Simulation summary

compound, space group, case, method, remark, result
Ru(C5H5)2 adsorbed on the clean Ru(0001) surface, -, "non-dissociative adsorption, θ = 0.99 nm⁻²", r²SCAN+rVV10, "this method missed its lab check; partly dissociated, with a bond stretched by over 18%; at best metastable, as a reacted form is lower in r2SCAN+rVV10", adsorbate binding energy Eb (more negative = stronger binding) -1.80 eV
"thermal ALD of Rh on Rh(111) from [RhCl(CO)2]2, then O2, then H2", -, "doses: 10 Pa for 2 s then 100 Pa for 10 s then 100 Pa for 10 s, with 5 s purges", a mean-field microkinetic model on optB88-vdW//rev-vdW-DF2 (worse than guessing on published processes), "this model missed its lab check; the model has no sink for the precursor's carbon, so any that stays limits growth; self-limited growth", net growth per cycle (GPC) of Rh at 100 °C 1.5 atoms/nm²; net growth per cycle (GPC) of Rh at 200 °C 4.5 atoms/nm²
"vacancy-compensated Zn-doped Pca2₁ Hf0.5Zr0.5O2, Zn on 3.12% of cation sites and vacancies on 1.56% of O sites", -, "biaxially strained (-2%) (001) film, one Zr16Hf15ZnO63 special quasi-random supercell, monodomain state, direction 1 the long axis and direction 3 the polar axis, with P measured from fluorite", r2SCAN meta-GGA, not checked against measurements, "d33,f (clamped film, out-of-plane) -1.48 pm/V"
AlN, P63mc, "wurtzite structure, under a constant hydrostatic tension of 2 GPa, in tension along [2-1-10], other stresses relaxed, stress and strain counted from the hydrostatic state", RPBE, -, true tensile stress at 1% strain 3.01 GPa; true tensile stress at 2.5% strain 7.29 GPa; true tensile stress at 5% strain 13.7 GPa; true tensile stress at 7.5% strain 19.3 GPa; true tensile stress at 10% strain 24.2 GPa; true tensile stress at 12.5% strain 28.2 GPa
β2(2×4) GaAs (001) slab with an otherwise bare surface, -, "reaction C2H5* → H* + C2H4(g) (β-hydride elimination; the group's β H atom goes to a surface As atom that is bonded to its site) at a threefold atom at the trench's edge and the dimer atom that it bears (Ga-C2H5 and bare As), slab model with a 2.55 nm² lateral cell", rev-vdW-DF2//r²SCAN+rVV10, not checked against measurements, "forward reaction barrier, Ea,fwd 1.52 eV; reverse activation barrier measured from the adsorbed final state 0.36 eV; energetic span of the reaction path, desorption included (largest rise from any state to a later one) 1.52 eV"
the gas-phase reaction WFCl5 → WCl5 + F, -, -, a collision-limit estimate on r²SCAN-D4//PBE0-D3(BJ), not checked against measurements; spin-orbit coupling is treated only roughly, "log10(k∞,max/s⁻¹) at 200 °C -26.7; log10(k∞,max/s⁻¹) at 300 °C -19.0; log10(k∞,max/s⁻¹) at 400 °C -13.6"
coherent epitaxial Ag film on Pt(111), -, -, rev-vdW-DF2, the same calculation in r2SCAN+rVV10 missed its lab check on wetting, "ΔEf (ML 1) per atom vs. unstrained bulk metal, negative for wetting -0.31 eV; formation energy per atom of monolayer 2 relative to the unstrained bulk metal -0.03 eV; formation energy per atom of monolayer 3 relative to the unstrained bulk metal 0.04 eV; change in surface energy on adding the first monolayer, relative to the bulk metal -0.74 J/m2; Eb(1 ML) = (E_slab + N E_atom − EML/slab)/N 3.08 eV; energy per atom to bury the first monolayer beneath the top substrate layer 0.12 eV"
the gas-phase reaction HfH2 → HfH + H, -, -, ωB97M-V//PBE0-D3(BJ), not checked against measurements; spin-contaminated; spin-orbit coupling is treated only roughly, bond dissociation enthalpy at 298 K 294.0 kJ/mol; ΔGr at 298 K and 1 bar 265 kJ/mol; ΔGr at 500 K and 1 bar 244 kJ/mol; ΔGr at 700 K and 1 bar 223 kJ/mol
"wz-AlN:Zn,Si with 8.33% Zn and 8.33% Si as percentages of all cation sites", -, "(0001)-oriented film at -1% biaxial strain, single Al40Zn4Si4N48 special quasirandom structure", r²SCAN+rVV10, -, theoretical density 3.593 g/cm^3; effective IR-active phonon frequency for E ⊥ c 674 cm⁻¹; effective IR-active phonon frequency for E ∥ c 622 cm⁻¹
a-InGaZnO (In:Ga:Zn = 3:1:2), -, "O atom (bonded to 1 In, 1 Ga and 1 Zn; 3.12 Å from the defect) at interstitial H (charge -1; as a hydroxyl; nearest metals In at 2.6 Å, In at 2.6 Å, Ga at 2.7 Å, Zn at 2.8 Å and In at 3.1 Å)", LAK on r²SCAN geometries, "such values missed their lab check; a learned potential made the glass; it may ionize in a larger cell; metals trap two of the electrons, and in HSE06 such forms are almost never as stable as charge +1", C_Q(¹⁷O) 4.27 MHz
gas-phase dissociation hmds⁺ (rearranged) → (CH3)2SiNSi(CH3)3⁺ + CH3, -, parent molecule: bis(trimethylsilyl)aminyl radical, ωB97M-V//ωB97X-D3(BJ), not checked against measurements, dissociation energy D_0 3.80 eV
V_O defect in the interface region of a-HfO2 on a-InGaZn4O7, -, "0.6 Å into the amorphous InGaZn4O7 from interface 1, total charge 0, reaction: the O vacancy + H2 → 2 H on its cations", HSE06 hybrid DFT, one path at one site in one model; the H2 is bound to the site; the products have a lower arrangement; not checked against measurements, energy change from the isolated neutral site and gaseous H2 to the final state -0.03 eV
gaseous CuH(vtms), -, name: hydrido(vinyltrimethylsilane)copper, PBE0-D3(BJ)//ωB97X-D3(BJ), not checked against measurements; the double hybrid and the other functionals disagree, ionisation energy (vertical) 8.20 eV
initially unpassivated aluminum (110) surface with chlorine adsorbed to an areal density of 8.9 atoms/nm², -, "periodic surface cell, 0.90 nm² in area", rev-vdW-DF2//r²SCAN+rVV10, "a rebuilt layer, which a real surface needn't reach; r2SCAN+rVV10 missed its lab check on level shifts", work function 5.39 eV; shift in work function (ΔΦ) caused by the surface modification 1.13 eV
atomic Cl adsorbed on Co/Si-terminated CoSi(100) precovered with 8.5 Cl per nm², -, slab area 1.17 × 10⁻¹⁴ cm² per cell, r²SCAN+rVV10//rev-vdW-DF2, "the same calculation in rev-vdW-DF2 missed its lab check on clean surfaces; the surface itself rearranges; the layer rearranges into a higher form than its reference, and a lower one may exist; the slab's lower magnetic state isn't used", adsorption energy ΔE_ads (exothermic negative) -1.99 eV; weakening of adsorption relative to the clean surface (positive if weaker) 1.56 eV
O vacancy with added S near the amorphous Al2O3/amorphous InGaZnO4 interface, -, "z = 0.6 Å into amorphous Al2O3, with z = 0 at interface 1", TASK, one site in one model; includes a wider rearrangement of the stack; the same calculation in HSE06 missed its lab check, "E(+2/0) − EV, with EV of amorphous InGaZnO4 0.95 eV"
Te-substitutional Y in freestanding ML 2H-MoTe2, -, -, dielectric-dependent range-separated hybrid r²SCAN, such values missed their lab check, donor level (+1/0) above Ev 0.61 eV; donor level (+1/0) below Ec 1.29 eV; ε(+1/0) vs. vacuum -4.79 eV; acceptor level (0/-1) above Ev 1.35 eV; acceptor level (0/-1) below Ec 0.56 eV; ε(0/-1) vs. vacuum -4.05 eV
beta-gallium oxide, "C2/m, monoclinic", "iron on the gallium site, charge +1, spin 2, on the Ga site with 6 O at a mean 2.00 Å, about C1 symmetry, nucleus: Fe with 6 O at 1.84 to 2.16 Å, part of the defect and with the most spin", DD-PBE0 on HSE06 geometries, "transition-metal guests' couplings missed their lab check; the ground state is unsure; the orbital term is left out, and may be large", A_iso(⁵⁷Fe) -17.0 MHz; b(⁵⁷Fe) in A∥ = a + 2b 3.44 MHz
amorphous In-Ga-Zn oxide (In:Ga:Zn = 2:1:3), -, "In atom (bonded to 6 O; 3.57 Å from the defect) at an O vacancy holding one H (charge +1; as H on metal; the missing O was bonded to 2 In and 1 Zn; nearest metals Zn at 1.8 Å, In at 2.0 Å, In at 2.3 Å, In at 3.3 Å and Zn at 3.5 Å)", HSE06 on r²SCAN geometries, "such values missed their lab check, which had only other elements; a learned potential made the glass", ¹¹⁵In quadrupolar coupling constant C_Q 144 MHz
reactant complex of the gas-phase ligand exchange TiCpCl3 + Al(CH3)3 → Ti(CH3)CpCl2 + Al(CH3)2Cl, -, calculated as a singlet, r²SCAN-D4//ωB97X-D3(BJ), not checked against measurements, enthalpy change from the free reactants at 298 K -35.9 kJ/mol
"wz-GaN:Sr,Zr with 25% Sr and 25% Zr as percentages of all cation sites", -, "fully relaxed, single Ga24Sr12Zr12N48 SQS", r²SCAN+rVV10, -, mean basal-plane Born effective charge of N (⊥ c) -2.95 e; average cc component of the Born effective charge tensor of N -3.02 e
Pca2_1 Hf0.5Zr0.5O2 (101) slab in vacuum (8 cation layers), -, "polar axis c, Hf and Zr in alternate planes, with 1 × (O replaced by N on the positive face and H⁺ added on the negative face) per 37 Å² cell", r²SCAN+rVV10, not checked against measurements, "effective coordination number in cation layer 7, counted from the positively polarized surface 6.5; effective coordination number in cation layer 8, counted from the positively polarized surface 5.0"
Si2N2O, Cmc21, "Ge on Si's site, charge -1, spin 1/2, about C1 symmetry, nucleus: Si with 1 O at 1.61 Å and 3 N at 1.73 to 1.75 Å, 2.99 Å from the atom with the most spin", HSE06 hybrid DFT, this charge is never the stable one, atomic spin population (Voronoi partitioning) 0.004 electrons; local s-channel spin population (PAW-sphere projection) -0.001 electrons; atomic p spin population ρp (PAW sphere) -0.001 electrons
isolated slab with 6 metal-atom layers built from bulk P42/nmc HfO2 in the (110) orientation, -, "orientation given for a 3.6 × 3.6 × 5.2 Å bulk cell, uncapped, in-plane lattice optimized within the film's symmetry, areas referred to the as-cut film", HSE06 on r²SCAN+rVV10 geometries, not checked against measurements, total energy of the corresponding bulk phase relative to the bulk m-phase (P21/c) 154.7 meV per cation